## monoclinic hafnia, Ti_Hf–Si_Hf pair, charge +1, spin 1/2, about C1 symmetry, nucleus: Hf with 7 O at 2.05 to 2.23 Å, 3.71 Å from the atom with the most spin
DFT-HSE06 results
remark: a lower, rearranged state exists; the isotropic part lacks core polarization
¹⁷⁷Hf isotropic hyperfine parameter a_iso: -8.29 MHz
¹⁷⁷Hf anisotropic hyperfine parameter b (A∥ = a + 2b): 0.26 MHz

## O vacancy with added H near the interface of SiO2 on the polar faces of GaN, 2.5 Å into the amorphous SiO2 from interface 1, the Ga face, (0001), of GaN against SiO2
DFT-r2SCAN results
remark: one site in one model; one charge is only metastable; the passivant doesn't stay bonded at the defect; the same calculation in HSE06 missed its lab check
ε(+1/0) − E_VBM, GaN: 2.45 eV

## aqueous conversion of [Sc(C3H3O4)(H2O)5]²⁺ (pentagonal bipyramidal, singlet, ligand bound by 2 carboxyl O, protonated at carboxyl O) to [Sc(C3H3O4)(H2O)6]²⁺ (capped trigonal prismatic, singlet, ligand bound by 1 carboxyl O, protonated at carboxyl O), balanced by liquid water; ligand, in any protonation state: malonate
PBE0-D3(BJ)/SMD//B3LYP-D4 with no outer waters results
remark: not checked against measurements
ΔG°(25 °C): 12.1 kJ/mol

## rock-salt MgO with 1 Ga for Mg and 1 Li for Mg in 16 formula units, lowest arrangement found, stress-free, space group I4/mmm, pseudocubic axes a ≤ b ≤ c
DFT-PBEsol results
remark: not checked against measurements
lattice parameter a: 4.202 Å
cell parameter along the b axis: 4.202 Å
unit cell parameter c: 4.205 Å
V per formula unit: 18.56 Å³

## Si (Fd-3m) doped with 0.781 at.% substitutional Be (3.9×10²⁰ cm⁻³), periodic array of neutral dopants, at the undoped r2SCAN lattice, no spin-orbit coupling
DFT-r2SCAN results
remark: not checked against measurements
depth of EF below the valence-band edge for rigid undoped-host bands with the same hole count: 0.257 eV
g(EF) of the undoped host in the rigid-band model at equal hole concentration: 4.7e+21 per eV per cm³

## the reaction CCHC* → CHC* + C* on Si-terminated HfSi(210) (axes b < c < a)
harmonic transition-state theory on RPBE//rev-vdW-DF2 results
remark: the surface itself rearranges
log10 of the site-normalized backward rate constant in s⁻¹ at unit coverages, 300 °C: 4.2

## polar orthorhombic (Pca21) HfO2 with Gd on 6.25% of the cation sites and F on 3.12% of the anion sites, stress-free, one quasi-random Hf30Gd2O62F2 cell, uniform polarization reversal with the polar and spacer layers swapping roles
r2SCAN+rVV10 results
remark: not checked against measurements
relative energy of the reversed state (initial state = 0, dopants not redistributed): 31.4 meV per formula unit
spontaneous polarization Ps (half the switched charge along c): 50.5 μC/cm²

## Si vacancy with added H near the interface of SiO2 on Si(001) (model 3), 3.4 Å into the Si from interface 1
DFT-r2SCAN results
remark: one site in one model; a nearby site is lower; a lower state of another sort isn't counted; includes a wider rearrangement of the stack; its rebonding leaves an atom further out short of a bond; not checked against measurements
energy of the passivation reaction with respect to free H2 molecules, for a Fermi level at the center of the Si bandgap (negative values exothermic): -0.67 eV

## bilayer of GaSe-type GaInS2 (S-Ga-In-S from the bottom) on SnS2 in AbC AbbA stacking, sites lettered from the bottom, anions in capitals, strained to a common lattice
optB86b-vdW results
remark: not checked against measurements
VBM relative to the vacuum level above: -6.654 eV
CBM energy referenced to the top-surface vacuum level: -5.744 eV

## Σ73 (11 -3 4)[11-2] symmetric tilt grain boundary in bcc Ta
r2SCAN + Landauer transport results
remark: this method missed its lab check; may include another fault beside the boundary; a lower structure may exist; may depend on the cell's size
areal resistance: 0.955 fΩ m²
average electron reflection coefficient: 62.5 %
specific Landauer conductance (per unit area): 0.6545 ×10¹⁵ S/m²

## Co_Ti substitutional defect at the (131) twin boundary in C54-type TiSi2, one solute atom per 0.73 nm², with a the shortest axis and c the longest
RPBE results
remark: not checked against measurements
Rice-Wang ΔW_sep per solute, no solute migration to a better surface site after cleavage (< 0 embrittling): -0.31 eV

## α-aluminum oxide, Cl_O–Cl_O pair, charge +1, spin 1/2, about C1 symmetry, nucleus: O with 4 Al at 1.84 to 1.97 Å, 2.6 Å from the atom with the most spin
r2SCAN on HSE06 geometries results
remark: this charge is never the stable one
nuclear quadrupole coupling constant of ¹⁷O: 2.01 MHz
site spin magnetisation (Voronoi-cell integration): 0.099 electrons

## hydroxylated wurtzite ZnO(0001), with 5.6 bridging OH per nm², C atom (in C3H10NOSn; bonded to 3 H and N; one of 2 alike) of the adsorbed product of the step O-SnMe(NMe2)2* + H2O → O-SnMe(NMe2)(OH)* + HNMe2 (earlier: SnMe(NMe2)3 binds at O-H and loses NMe2 as HNMe2), coverage 0.92 per nm²
r2SCAN ΔSCF on r2SCAN+rVV10 geometries results
remark: its lab check passed, but had no case like this; the slab has an unscreened polarization field; the slab's own field lowers the top's lines by roughly 0.2 eV against the substrate's; the product may have lower forms
C 1s BE (vs. E_vac of the adsorbate-free surface, one-point calibration to experiment): 288.96 eV

## bulk AlF3 (R-3c), etch reaction AlF3(s) + CH3COOH(g) → AlF2(CH3COO)(g) + HF(g)
ωB97M-V//r2SCAN+rVV10 results
remark: only r2SCAN+rVV10 has a lab check's verdict
energy of the overall reaction per atom removed: 2.77 eV

## Si–N bond cleavage by F⁻ in the silicon nitride cluster model SiF3-N(SiH3)2 in aqueous solution, no further explicit waters, etchant at 1 mol/L, associative path
B3LYP-D4/C-PCM results
remark: this method missed its lab check; rough, as its top isn't a saddle; with so few waters the barrier may be far off; ωB97M-V's Si-N barriers are far below those from measured etch rates
G(top) − G(bottom) at 25 °C for the two points that set the ωB97M-V barrier: 185.4 kJ/mol

## aluminum silicate model compound SiF3-OAl(OH)2(H2O) undergoing Si–O cleavage by HF combined with H3O⁺ in aqueous medium, 3 further explicit waters, etchant at 1 mol/L, its parts already together, associative path
LC-ωPBE-D3(BJ)/SMD//B3LYP-D4 results
remark: this method missed its lab check; includes the metal's uptake of water; the metal may hold too few waters; forms with a further bridge, which can be much lower, were left out
reactant-complex free energy at 25 °C, referenced to the free reactants: -64.8 kJ/mol
ΔG_TS1 relative to the sum of the isolated reactants (Si–F bond making, T = 25 °C): -42.9 kJ/mol
ΔG of the first intermediate (adduct) vs. separated reactants at 25 °C: -65.0 kJ/mol
relative Gibbs energy of TS2 (2 H transfers, 25 °C, separated reactants = 0): -31.6 kJ/mol
G_rel of intermediate 2 (adduct, 25 °C, reference: reactants at infinite separation): -43.0 kJ/mol
ΔG(TS3, Si–O formation) vs. separated reactants at 25 °C: -30.4 kJ/mol